Simulation summary

We ran PBEsol on RuCo [Cm, monoclinic] (-4.5% [001] uniaxial strain) and found that its cell parameter a is 11.18 angstrom, its cell length b is 2.581 angstrom, its cell length c is 4.890 angstrom, its theoretical density is 11.57 g/cm^3, its mean NN distance is 2.417 angstrom and its minimum first-shell coordination distance d_min of Co is 2.399 angstrom.
We ran PBE+D3(BJ) on γ-InSe and found that its cell parameter a is 4.037 angstrom, its cell length c is 24.90 angstrom, its theoretical density is 5.492 g/cm^3, its mean NN distance is 2.661 angstrom and its d_min(In–any atom) is 2.660 angstrom. In the lab, it shows a = 4 Å (rhombohedral, X-ray diffraction) and a density of 5.59 g/cm³ (rhombohedral).
When Hf2CSi [Pmmn] (at 3 GPa) is calculated with r2SCAN, the cell parameter a is 3.245 angstrom, the cell length b is 5.075 angstrom, the cell length c is 7.470 angstrom, the theoretical density is 10.72 g/cm^3, the mean NN distance is 2.335 angstrom and the minimum first-shell coordination distance d_min of Hf is 2.252 angstrom.
We ran PBEsol on Rb2Cu2Cl3Br3 [Cm] and found that its cell parameter a is 12.14 angstrom, its cell length b is 6.883 angstrom, its cell length c is 6.147 angstrom, its theoretical density is 4.166 g/cm^3, its mean NN distance is 2.569 angstrom and its lattice angle β of the conventional cell is 90.97 deg.
When NaLiS2 [P3m1] is calculated with PBEsol, the cell parameter a is 4.220 angstrom, the cell length c is 9.839 angstrom, the theoretical density is 2.058 g/cm^3 and the mean NN distance is 2.443 angstrom.
We ran PBEsol on KLi2CuO2 [I4mm] and found that its cell parameter a is 3.835 angstrom, its cell length c is 10.58 angstrom, its theoretical density is 3.171 g/cm^3 and its mean NN distance is 1.999 angstrom.
When SnBiSbS4 [I-4m2] is calculated with PBE, the cell parameter a is 5.663 angstrom, the cell length c is 11.27 angstrom, the theoretical density is 5.309 g/cm^3 and the mean NN distance is 2.776 angstrom.
When InGaAl2O6 [R3, rhombohedral] is calculated with PBE, the cell parameter a is 5.069 angstrom, the cell length c is 13.49 angstrom, the theoretical density is 5.549 g/cm^3, the mean NN distance is 1.926 angstrom, the minimum first-shell coordination distance d_min of Ga is 1.980 angstrom and the longest Ga–X distance (X = first-shell neighbor) is 2.095 angstrom.